We ran GGA-PBE on ZrSiC2 [P63mc] and found that its lattice constant a is 3.313 Å, its unit cell dimension c is 11.30 Å, its crystal density is 4.429 g/cm3, its average distance from each atom to its closest neighbor is 1.983 Å, its shortest bond length from Si to its first coordination sphere is 1.906 Å and its maximum first-shell bond length around silicon is 1.995 Å.

We ran GGA-PBEsol on tetragonal Fe-Co-Pd-Ni compound Fe6CoPdNi2 [P4mm, No. 99] and found that its lattice constant a is 2.640 Å, its unit cell dimension c is 16.42 Å, its crystal density is 8.967 g/cm3 and its average distance from each atom to its closest neighbor is 2.462 Å.

When trigonal scandium gallium aluminum nitride ScGaAlN3 [P3m1, No. 156] is calculated with GGA-PBEsol, the lattice constant a is 3.023 Å, the unit cell dimension c is 7.320 Å, the crystal density is 5.266 g/cm3 and the average distance from each atom to its closest neighbor is 2.106 Å.

We ran GGA-PBE on hexagonal Y2O3 [P-3m1, No. 164] (-0.5% isotropic strain within the (0001) plane) and found that its lattice constant a is 3.650 Å, its unit cell dimension c is 5.929 Å, its crystal density is 5.483 g/cm3, its average distance from each atom to its closest neighbor is 2.272 Å, its shortest bond length from Y to its first coordination sphere is 2.196 Å and its maximum first-shell bond length around yttrium is 2.575 Å. Experimentally, unstrained Y2O3 (bcc, Ia-3) has a density of 5.03 g/cm³.

We ran GGA-PBEsol on delta-NbN and found that its lattice constant a is 4.371 Å, its crystal density is 8.504 g/cm3 and its average distance from each atom to its closest neighbor is 2.185 Å. Experiment gives NbN (Fm-3m) a = 4.388 Å (fcc) and a density of 8.47 g/cm³ (δ, cubic, B1 (rock-salt), calculated from X-ray lattice constants).

We ran rev-vdW-DF2 on MnI2 [P-3m1] (at 6 GPa) (remark: not the ground state) and found that its lattice constant a is 3.908 Å, its unit cell dimension c is 6.263 Å, its crystal density is 6.190 g/cm3, its average distance from each atom to its closest neighbor is 2.800 Å, its shortest bond length from I to its first coordination sphere is 2.800 Å and its maximum first-shell bond length around iodine is 2.800 Å. Experiment gives MnI2 (CdI2 type, P-3m1) at ambient pressure a = 4.16, c = 6.82 Å and a density of 5.01 g/cm³ (from X-ray lattice parameters, X-ray diffraction).

When trigonal Cs3BiSbBr9 [P3m1, No. 156] is calculated with GGA-PBE, the lattice constant a is 8.184 Å, the unit cell dimension c is 10.02 Å, the crystal density is 4.138 g/cm3, the average distance from each atom to its closest neighbor is 3.063 Å, the shortest bond length from Bi to its first coordination sphere is 2.780 Å and the maximum first-shell bond length around bismuth is 2.997 Å.

When CoCu [P63/mmc] (+1.5% biaxial strain in the (0001) plane) is calculated with GGA-PBEsol, the lattice constant a is 2.500 Å, the unit cell dimension c is 8.262 Å, the crystal density is 9.098 g/cm3, the average distance from each atom to its closest neighbor is 2.500 Å, the shortest bond length from Cu to its first coordination sphere is 2.500 Å and the maximum first-shell bond length around copper is 2.520 Å.

We ran r2SCAN+D3(BJ) on rhombohedral BiSbTe3 [R3m, No. 160] and found that its lattice constant a is 4.337 Å, its unit cell dimension c is 31.14 Å, its crystal density is 7.008 g/cm3 and its average distance from each atom to its closest neighbor is 3.060 Å.

We ran GGA-PBE on tetragonal bismuth samarium copper oxide BiSmCuO4 [I4mm, No. 107] and found that its lattice constant a is 3.934 Å, its unit cell dimension c is 12.65 Å, its crystal density is 8.256 g/cm3, its average distance from each atom to its closest neighbor is 2.166 Å, its shortest bond length from Cu to its first coordination sphere is 1.972 Å and its maximum first-shell bond length around copper is 1.972 Å.

When tetragonal Hf3TiCN3 [P4mm, No. 99] (-1% isotropic strain within the (110) plane) is calculated with r²SCAN, the lattice constant a is 3.171 Å, the unit cell dimension c is 8.876 Å, the crystal density is 11.86 g/cm3, the average distance from each atom to its closest neighbor is 2.164 Å, the shortest bond length from C to its first coordination sphere is 2.132 Å and the maximum first-shell bond length around carbon is 2.258 Å.

When trigonal strontium zirconium titanium oxide Sr3ZrTi2O9 [P-3m1, No. 164] is calculated with GGA-PBEsol, the lattice constant a is 5.613 Å, the unit cell dimension c is 6.895 Å, the crystal density is 5.242 g/cm3, the average distance from each atom to its closest neighbor is 2.119 Å, the shortest bond length from Zr to its first coordination sphere is 2.054 Å and the maximum first-shell bond length around zirconium is 2.054 Å.